tin disulfide in Fd-3m, vacancy on the tin sublattice, optimal growth conditions for forming the defect by r²SCAN with HSE06 band edges => formation energy with Fermi level at valence band top (charge +4) -0.30 eV, formation energy with Fermi level at valence band top (charge +3) 0.07 eV, formation energy with Fermi level at valence band top (charge +2) 0.11 eV, formation energy with Fermi level at valence band top (charge +1) 1.16 eV, formation energy with Fermi level at valence band top (charge 0) 2.24 eV, formation energy with Fermi level at valence band top (charge -1) 4.60 eV
Al₃Ba₃As₅ in R-3c, carbon-for-arsenic substitution, 36f site, fractional coordinates 0.06, 0.2, 0.31 by r²SCAN+rVV10 with HSE06 band edges (remark: further charges may be stable) => transition level above valence band (0/-1) 0.33 eV, transition level below conduction band (0/-1) 1.62 eV
MgK₂H₄ in I4/mmm, copper-for-magnesium substitution, host decomposition products as atomic reservoirs by r²SCAN with HSE06 band edges (remark: further charges may be stable) => formation energy with Fermi level at valence band top (charge +3) -1.14 eV, formation energy with Fermi level at valence band top (charge +2) -0.50 eV, formation energy with Fermi level at valence band top (charge +1) 0.23 eV, formation energy with Fermi level at valence band top (charge 0) 2.65 eV, formation energy with Fermi level at valence band top (charge -1) 5.43 eV
HfZrO4 in Cmmm, interstitial Zr, in the growth that favours it most by r²SCAN with HSE06 band edges (remark: further charges may be stable) => formation energy with Fermi level at valence band top (charge -2) 13.18 eV, formation energy with Fermi level at valence band top (charge -3) 18.17 eV, formation energy with Fermi level at valence band top (charge -4) 23.15 eV
Tc₂P₃ in C2/m, (001) face, TcP termination above P by DFT-r2SCAN => work function 4.83 eV
CuAlTeS in I-42d, random alloy by r²SCAN+rVV10 => volume 22.3 Å³/atom
NiBi₂F₈ in C2/m by r²SCAN+U+rVV10 => net magnetic moment 0.00 μB/atom
HfZr2C3 in C2/m, (010) surface, ending in HfZrC2 over Zr2C2 by DFT-r2SCAN => work function 3.49 eV
Mg30CdZnO32 in P4/mmm, (100) surface, ending in Mg8O8 over Mg8O8 and Mg8O8, from the bulk band edges by DFT-r2SCAN => ionization energy 4.69 eV
β-Ga2O3 in C2/m, S on O's site next to a vacancy of Ga by PBE0 (remark: S_O–v_Ga can rearrange into a lower defect; v_Ga can rearrange into a lower defect) => binding energy (positive if they attract) (S_O(0) + v_Ga(0) → S_O–v_Ga(0)) 4.09 eV, binding energy (positive if they attract) (S_O(0) + v_Ga(-1) → S_O–v_Ga(-1)) 2.53 eV, binding energy (positive if they attract) (S_O(0) + v_Ga(-3) → S_O–v_Ga(-3)) 0.64 eV
Cu₂Mg in P6₃/mmc, neutral vacancy on the magnesium sublattice, Mg-rich by DFT-r2SCAN => formation energy 1.76 eV
tetragonal perovskite barium titanate, tungsten-for-titanium substitution by r²SCAN with HSE06 band edges (remark: further charges may be stable; By its imaginary polar vibration the perfect crystal would distort at 0 K, and these numbers are for the undistorted form) => zero phonon line (hole capture at charge +1) 3.08 eV, relaxation energy (hole capture at charge +1) 0.53 eV, mean phonon energy (hole capture at charge +1) 77 meV, lower bound on the Huang Rhys factor (hole capture at charge +1) 6.9, classical barrier to nonradiative capture (hole capture at charge +1) 3.03 eV, emission peak if radiative (hole capture at charge +1) 2.54 eV
Ti₂Si in I4/mcm, (110) face, 2 Ti termination above Ti by DFT-r2SCAN => work function 3.66 eV
cinnabar-type mercury selenide in P3₂21, cobalt-for-mercury substitution by r²SCAN+rVV10 with HSE06 band edges (remark: further charges may be stable) => unpaired electrons (charge 0) 3, unpaired electrons (charge -1) 2
KCr5S8 in C2/m, (91-1) surface, ending in CrS3 (out of KCr5S8) over KCr4S5 (out of KCr5S8) and KCr5S8, from the bulk band edges by DFT-r2SCAN => electron affinity 4.22 eV
CdMgSi₂P₄ in I-4, (101) face, a half layer of P termination above Mg, from the bulk band edges by DFT-r2SCAN => ionization energy 5.13 eV
gallium arsenide, indium-for-gallium substitution paired with a vacancy on the arsenic sublattice by DFT-HSE06 (remark: v_As can rearrange into a lower defect) => binding energy (positive if they attract) (In_Ga(0) + v_As(+1) → In_Ga–v_As(+1)) 0.62 eV, binding energy (positive if they attract) (In_Ga(0) + v_As(-1) → In_Ga–v_As(-1)) 0.51 eV, binding energy (positive if they attract) (In_Ga(0) + v_As(-1) + e⁻ → In_Ga–v_As(-2)) 0.55 eV
baddeleyite-type hafnium oxide, scandium-for-hafnium substitution paired with a silicon-for-hafnium substitution by DFT-HSE06 => binding energy (positive if they attract) (Sc_Hf(-1) + Si_Hf(+1) → Sc_Hf–Si_Hf(0)) 0.63 eV, binding energy (positive if they attract) (Sc_Hf(-1) + Si_Hf(0) → Sc_Hf–Si_Hf(-1)) 0.26 eV, binding energy (positive if they attract) (Sc_Hf(-1) + Si_Hf(-1) → Sc_Hf–Si_Hf(-2)) 0.15 eV
cavoite (V₃CaO₇), (110) face, O termination above V, from the bulk band edges by DFT-HSE06 => ionization energy 6.79 eV
thoreaulite (Ta₂SnO₆), tantalum self-interstitial by DFT-HSE06 => transition level above valence band (+1/0) 2.49 eV, transition level below conduction band (+1/0) 0.55 eV
GaInN₂ in Pmc2₁, vacancy on the gallium sublattice, host decomposition products as atomic reservoirs by r²SCAN with HSE06 band edges => formation energy with Fermi level at valence band top (charge +3) 2.99 eV, formation energy with Fermi level at valence band top (charge +2) 3.28 eV, formation energy with Fermi level at valence band top (charge +1) 3.96 eV, formation energy with Fermi level at valence band top (charge 0) 5.54 eV, formation energy with Fermi level at valence band top (charge -3) 10.84 eV
Li7NbO6 in R3, (11-23) surface, ending in Li over 2 Li, from the bulk band edges by DFT-HSE06 => electron affinity 0.38 eV
silicon in Ia-3, (110) face, Si termination above 2 Si by DFT-r2SCAN => surface energy 1.32 J/m2; vs measured: Si (Fd-3m): surface energy 1.81 J/m² (single crystal, (110) face, double cantilever beam)
GaZn₂PN₄ in I-4 by r²SCAN with HSE06 band edges => p type limit above valence band 1.94 eV, n type limit below conduction band 1.02 eV
PtPS₄ in P-1, (101) face, S termination above S and 2 S by r²SCAN+rVV10 => outer atoms move out from slab middle (S) 0.03 Å
Sr5Ir3O12 in P-62m, neutral O vacancy, site 3f at 0.79 0 0, O-rich by DFT-r2SCAN => formation energy 3.51 eV
3C-silicon carbide, hydrogen-for-carbon substitution by r²SCAN with HSE06 band edges (remark: further charges may be stable) => zero phonon line (electron capture at charge +3) 1.28 eV, relaxation energy (electron capture at charge +3) 0.59 eV, mean phonon energy (electron capture at charge +3) 49 meV, lower bound on the Huang Rhys factor (electron capture at charge +3) 12.0, classical barrier to nonradiative capture (electron capture at charge +3) 0.20 eV, emission peak if radiative (electron capture at charge +3) 0.69 eV
MgZn7O8 in Cm, (010) surface, ending in Zn4O4 over MgZn3O4, from the bulk band edges by DFT-r2SCAN => ionization energy 6.32 eV
Cr₂Sc₂Ba₃As₂O₅ in I4/mmm, neutral vacancy on the arsenic sublattice, As-rich by DFT-r2SCAN => unrelaxed formation energy 3.10 eV, change of net moment 0.0 μB
β-silicon nitride, oxygen-for-nitrogen substitution paired with interstitial hydrogen by DFT-r2SCAN (remark: the host may rearrange around O_N(-1)) => binding energy (positive if they attract) (O_N(-1) + H_i(-1) → O_N–H_i(-2)) -0.10 eV
podlesnoite (BaCa₂C₂O₆F₂), potassium-for-barium substitution by r²SCAN with HSE06 band edges (remark: further charges may be stable) => zero phonon line (electron capture at charge 0) 5.16 eV, relaxation energy (electron capture at charge 0) 1.30 eV, mean phonon energy (electron capture at charge 0) 77 meV, lower bound on the Huang Rhys factor (electron capture at charge 0) 16.8, classical barrier to nonradiative capture (electron capture at charge 0) 2.87 eV, emission peak if radiative (electron capture at charge 0) 3.86 eV
hafnium pyroarsenate in P2₁/c, aluminum-for-hafnium substitution by r²SCAN with HSE06 band edges (remark: further charges may be stable) => transition level above valence band (0/-1) 1.86 eV, transition level below conduction band (0/-1) 4.39 eV